1. Ba3Cd2Sb4 (C2/m), positive charge carriers (holes): HSE06+SOC Seebeck coefficient at 900 K (doping 1e+18 per cm³) -14 μV/K, Seebeck coefficient at 900 K (doping 1e+19 per cm³) -12 μV/K, Seebeck coefficient at 900 K (doping 1e+20 per cm³) 17 μV/K, Seebeck coefficient at 900 K (doping 1e+21 per cm³) 46 μV/K
2. HfP2S6 (Fdd2), positive charge carriers (holes): HSE06+SOC Seebeck coefficient at 900 K (doping 1e+18 per cm³) 756 μV/K, Seebeck coefficient at 900 K (doping 1e+19 per cm³) 558 μV/K, Seebeck coefficient at 900 K (doping 1e+20 per cm³) 359 μV/K, Seebeck coefficient at 900 K (doping 1e+21 per cm³) 159 μV/K
3. BaMg(SeO4)2 (R-3), CB electrons: HSE06+SOC Seebeck coefficient at 900 K (doping 1e+18 per cm³) -554 μV/K, Seebeck coefficient at 900 K (doping 1e+19 per cm³) -357 μV/K, Seebeck coefficient at 900 K (doping 1e+20 per cm³) -172 μV/K
4. BaSrTiS4 (P2_1/m), CB electrons: r2SCAN+SOC Seebeck coefficient at 900 K (doping 1e+18 per cm³) -721 μV/K, Seebeck coefficient at 900 K (doping 1e+19 per cm³) -523 μV/K, Seebeck coefficient at 900 K (doping 1e+20 per cm³) -325 μV/K, Seebeck coefficient at 900 K (doping 1e+21 per cm³) -140 μV/K
5. NdCdGa (P-62m), electrons: r2SCAN+SOC (remark: The undoped crystal's own electrons and holes change the coefficient by 10 μV/K or more up to 10²¹ per cm³ at 300 K, up to 10²¹ at 600 K and up to 10²¹ at 900 K, and the second set's often at heavier doping and lower temperature too. Those values hang on the overlap, and on giving electrons and holes the same relaxation time. r2SCAN can close a real gap. In the DFT code and without spin-orbit coupling, HSE06 gives these bands no gap) Seebeck coefficient at 900 K (doping 1e+18 per cm³) -24 μV/K, Seebeck coefficient at 900 K (doping 1e+19 per cm³) -25 μV/K, Seebeck coefficient at 900 K (doping 1e+20 per cm³) -29 μV/K, Seebeck coefficient at 900 K (doping 1e+21 per cm³) -50 μV/K
6. KPt2Se3 (R-3m), electrons: HSE06+SOC Seebeck coefficient at 900 K (doping 1e+18 per cm³) -615 μV/K, Seebeck coefficient at 900 K (doping 1e+19 per cm³) -418 μV/K, Seebeck coefficient at 900 K (doping 1e+20 per cm³) -227 μV/K, Seebeck coefficient at 900 K (doping 1e+21 per cm³) -80 μV/K
7. 2H-CuScO2 (P6_3/mmc), positive charge carriers (holes): HSE06+SOC Seebeck coefficient at 900 K (doping 1e+18 per cm³) 878 μV/K, Seebeck coefficient at 900 K (doping 1e+19 per cm³) 679 μV/K, Seebeck coefficient at 900 K (doping 1e+20 per cm³) 481 μV/K, Seebeck coefficient at 900 K (doping 1e+21 per cm³) 281 μV/K
8. Sr2IrNbO6 (C2/m), electrons: r2SCAN+SOC Seebeck coefficient at 900 K (doping 1e+18 per cm³) -715 μV/K, Seebeck coefficient at 900 K (doping 1e+19 per cm³) -520 μV/K, Seebeck coefficient at 900 K (doping 1e+20 per cm³) -323 μV/K, Seebeck coefficient at 900 K (doping 1e+21 per cm³) -134 μV/K
9. Ca2GeS3 (Immm), positive charge carriers (holes): HSE06+SOC Seebeck coefficient at 900 K (doping 1e+18 per cm³) 724 μV/K, Seebeck coefficient at 900 K (doping 1e+19 per cm³) 526 μV/K, Seebeck coefficient at 900 K (doping 1e+20 per cm³) 327 μV/K, Seebeck coefficient at 900 K (doping 1e+21 per cm³) 126 μV/K
10. Cd4Te3Se (Pmm2), positive charge carriers (holes): r2SCAN+SOC (remark: The undoped crystal's own electrons and holes change the coefficient by 10 μV/K or more up to 10¹⁸ per cm³ at 900 K, and the second set's often at heavier doping and lower temperature too. Those values hang on the gap, and on giving electrons and holes the same relaxation time. r2SCAN usually makes a gap too narrow. HSE06 gives these bands a gap of 1.16 eV) Seebeck coefficient at 900 K (doping 1e+18 per cm³) 545 μV/K, Seebeck coefficient at 900 K (doping 1e+19 per cm³) 432 μV/K, Seebeck coefficient at 900 K (doping 1e+20 per cm³) 244 μV/K, Seebeck coefficient at 900 K (doping 1e+21 per cm³) 89 μV/K
11. Mg3BN3 (P4/mmm), CB electrons: r2SCAN+SOC (remark: The undoped crystal's own electrons and holes change the coefficient by 10 μV/K or more up to 10¹⁸ per cm³ at 600 K and up to 10¹⁹ at 900 K, and the second set's often at heavier doping and lower temperature too. Those values hang on the gap, and on giving electrons and holes the same relaxation time. r2SCAN usually makes a gap too narrow. HSE06 gives these bands a gap of 1.26 eV) Seebeck coefficient at 900 K (doping 1e+18 per cm³) -160 μV/K, Seebeck coefficient at 900 K (doping 1e+19 per cm³) -272 μV/K, Seebeck coefficient at 900 K (doping 1e+20 per cm³) -134 μV/K
12. La2SnO2S3 (Pnma), CB electrons: r2SCAN+SOC Seebeck coefficient at 900 K (doping 1e+18 per cm³) -611 μV/K, Seebeck coefficient at 900 K (doping 1e+19 per cm³) -414 μV/K, Seebeck coefficient at 900 K (doping 1e+20 per cm³) -234 μV/K, Seebeck coefficient at 900 K (doping 1e+21 per cm³) -124 μV/K
13. antiperovskite Mg3AsN (Pm-3m), CB electrons: r2SCAN+SOC Seebeck coefficient at 900 K (doping 1e+18 per cm³) -650 μV/K, Seebeck coefficient at 900 K (doping 1e+19 per cm³) -452 μV/K, Seebeck coefficient at 900 K (doping 1e+20 per cm³) -260 μV/K, Seebeck coefficient at 900 K (doping 1e+21 per cm³) -101 μV/K
14. Ba2Ca2Sb2O (I4/mmm), CB electrons: r2SCAN+SOC (remark: The undoped crystal's own electrons and holes change the coefficient by 10 μV/K or more up to 10¹⁸ per cm³ at 600 K and up to 10¹⁸ at 900 K, and the second set's often at heavier doping and lower temperature too. Those values hang on the gap, and on giving electrons and holes the same relaxation time. r2SCAN usually makes a gap too narrow. HSE06 gives these bands a gap of 0.72 eV) Seebeck coefficient at 900 K (doping 1e+18 per cm³) -196 μV/K, Seebeck coefficient at 900 K (doping 1e+19 per cm³) -277 μV/K, Seebeck coefficient at 900 K (doping 1e+20 per cm³) -123 μV/K
15. La2Bi2Ti3O12 (Fmm2), electrons: r2SCAN+SOC Seebeck coefficient at 900 K (doping 1e+18 per cm³) -576 μV/K, Seebeck coefficient at 900 K (doping 1e+19 per cm³) -379 μV/K, Seebeck coefficient at 900 K (doping 1e+20 per cm³) -192 μV/K, Seebeck coefficient at 900 K (doping 1e+21 per cm³) -87 μV/K
16. BaSrZn2F8 (I-4), positive charge carriers (holes): r2SCAN+SOC (remark: The holes are so heavy that they may hop rather than move in bands, which the calculation assumes) Seebeck coefficient at 900 K (doping 1e+18 per cm³) 790 μV/K, Seebeck coefficient at 900 K (doping 1e+19 per cm³) 592 μV/K, Seebeck coefficient at 900 K (doping 1e+20 per cm³) 393 μV/K, Seebeck coefficient at 900 K (doping 1e+21 per cm³) 195 μV/K